{"formula": "β-phase Si3N4(0001) with surface group densities of 6.0 nm⁻² (NH2) and 6.0 nm⁻² (NH)", "case": "reaction N-H* + N-SiHCl2* → (N)2SiHCl* + HCl (later ligand exchange; following N-H* + SiHCl3 → N-SiHCl2* + HCl; the grafted Si is bonded to one NH of the surface), 1.50 nm² cell", "xc": "HSE06-D3(BJ)//r²SCAN+rVV10", "remark": "r2SCAN+rVV10 missed its lab check on barriers; a higher saddle may lie on the way; the saddle covers only a later part of the step", "E_act [eV]": 1.20, "reverse activation energy from the adsorbed products [eV]": 0.35, "effective energy barrier including the desorption step (largest climb from any state to any later state) [eV]": 1.81}
{"formula": "otherwise clean Ge(001)-2×1", "case": "reaction BH2* → BH* + H* (decomposition of an adsorbed fragment; the group's H moves to a surface Ge atom that is bonded to its site, and its B atom bonds to a surface Ge atom that is bonded to its site) at neighbouring atoms of two dimers in one row (Ge-BH2 and Ge-H), 2.56 nm² cell", "xc": "HSE06-D3(BJ)//r²SCAN+rVV10", "remark": "r2SCAN+rVV10 missed its lab check on barriers; other bonds change too; the surface rearranged as it relaxed", "reaction barrier referenced to the starting point of the path [eV]": 1.39, "activation energy for the back reaction [eV]": 0.59}
{"formula": "hydrogen-terminated silicon (110) with one Si-H bond per top-layer atom", "case": "etch step (*Si)(*SiH)2SiF + HCl(g) → (*Si)(*SiH)SiClF + *SiH2 (HCl breaking the Si-Si chain bond), 1.25 nm² cell", "xc": "rev-vdW-DF2//r²SCAN+rVV10", "remark": "r2SCAN+rVV10 missed its lab check on barriers", "activation barrier relative to the adsorbed reactants [eV]": 1.60, "transition-state energy relative to the separated reactants [eV]": 1.37, "energy barrier for the reverse reaction [eV]": 1.26}
{"formula": "amorphous SiO2 with 4.1 OH per nm²", "case": "etch step (*O)SiF3 + HF(g) → *OH + SiF4(g) (HF breaking the last Si-O back bond; once the site has reacted with 2 HF), at a site where one Si atom starts bonded to F at 1.57, F at 1.57, F at 1.57, O at 1.59 Å, 1.45 nm² cell", "xc": "r²SCAN+rVV10", "remark": "this method missed its lab check on barriers; one patch of a glass that a learned potential made; one site of one small amorphous model; the surface is metastable, as it has a lower form", "activation barrier relative to the adsorbed state [eV]": 1.38, "transition-state energy relative to the separated reactants [eV]": 0.56, "reverse activation energy from the adsorbed products [eV]": 0.94}
{"formula": "clean Si(001)-2×1, strained by −1.5% in its plane", "case": "reaction N (adatom) + Si (top layer) → N (top layer) + Si (adatom) (an adatom's exchange into the top layer), 2.29 nm² cell", "xc": "rev-vdW-DF2//r²SCAN+rVV10", "remark": "not checked against measurements", "E_act [eV]": 0.76, "activation energy for the back reaction [eV]": 0.43, "overall barrier height, largest energy difference between any state and a later, higher one [eV]": 0.82}
{"formula": "fluorinated (0001)-oriented alpha-phase Al2O3, fluorine areal density 15.3×10¹⁴ cm⁻²", "case": "ligand transfer F* + Zn(CH3)2 → CH3* + ZnF(CH3), which hands CH3 to a top Al atom (originally bonded to 3 O and 3 F), 1.37 nm² cell", "xc": "ωB97M-V//r²SCAN+rVV10", "remark": "r2SCAN+rVV10 missed its lab check on barriers; a surface atom is also pulled from its site", "activation barrier relative to the adsorbed state [eV]": 1.75, "transition-state energy relative to the separated reactants [eV]": 1.45, "reverse activation energy from the adsorbed products [eV]": 0.39}
{"formula": "otherwise adsorbate-free Si0.5Ge0.5(001) 2×1 surface, epitaxially strained to Si (−2.0%)", "case": "reaction Cl* + H* → HCl(g) (recombinative desorption) at neighbouring atoms of two dimers in one row (Si-Cl and Si-H), 2.36 nm² cell", "xc": "RPBE//r²SCAN+rVV10", "remark": "r2SCAN+rVV10 missed its lab check on barriers; one random arrangement of the alloy; the saddle may be that of another motion", "E_act [eV]": 2.07, "reverse activation energy from the adsorbed products [eV]": 0.05, "effective energy barrier including the desorption step (largest climb from any state to any later state) [eV]": 2.07}
{"formula": "amorphous HfO2 with 6.7 OH per nm²", "case": "reaction O-H* + GaMe3 → O-GaMe2* + CH4 (GaMe3 = trimethylgallium), 1.19 nm² cell", "xc": "optB88-vdW//r²SCAN+rVV10", "remark": "r2SCAN+rVV10 missed its lab check on barriers; one patch of a glass that a learned potential made", "activation energy from the adsorbed state [eV]": 0.53, "transition-state energy relative to the separated reactants [eV]": -0.51}
{"formula": "bare W(110)", "case": "reaction SiH(NMe2)3 → Si(NMe2)3* + H* (SiH(NMe2)3 = tris(dimethylamino)silane) at a full inhibitor layer of aniline (bound by aniline → C6H6N* + ½ H2; 2.0 per nm²), 1.48 nm² cell", "xc": "r²SCAN+rVV10", "remark": "not checked against measurements; its electronic state is in doubt", "activation energy from the adsorbed state [eV]": 0.54}
{"formula": "Ru (0001), bare", "case": "reaction SiMe3(NHSiMe3) → SiMe3* + NHSiMe3* (SiMe3(NHSiMe3) = hexamethyldisilazane), 1.01 nm² cell", "xc": "r²SCAN+rVV10", "remark": "this method missed its lab check on barriers; from a constrained structure, not a true saddle", "activation energy from the adsorbed state [eV]": 0.29, "transition-state energy relative to the separated reactants [eV]": -0.77}
{"formula": "hydroxylated monoclinic ZrO2(-111), with 4.5 bridging OH per nm²", "case": "reaction O-H* + SiMe3(NMe2) → O-SiMe3* + HNMe2 (SiMe3(NMe2) = (dimethylamino)trimethylsilane), 1.33 nm² cell", "xc": "optB88-vdW//r²SCAN+rVV10", "remark": "r2SCAN+rVV10 missed its lab check on barriers; includes a rearrangement of the surface", "activation energy from the adsorbed state [eV]": 0.80}
{"formula": "4H-SiC(0001) with all surface Si atoms passivated by one OH each", "case": "etch step (*C)3Si(OH) + HCl(g) → (*C)2SiCl(OH) + *CH (HCl breaking the Si-C back bond), 0.98 nm² cell", "xc": "r²SCAN+rVV10", "remark": "this method missed its lab check on barriers; on the hexagonally stacked one of this polytype's two terraces", "activation barrier relative to the adsorbed reactants [eV]": 3.76, "transition-state energy relative to the separated reactants [eV]": 3.41, "energy barrier for the reverse reaction [eV]": 0.66}
{"formula": "Mo(110) with 8.0 F per nm² on its terrace", "case": "etch step *MoF4 + *F → MoF5(g) (the Mo is an adatom, and takes F from the terrace), 1.12 nm² cell", "xc": "r²SCAN+rVV10", "remark": "not checked against measurements; a higher saddle may lie on the way", "E_act [eV]": 0.66}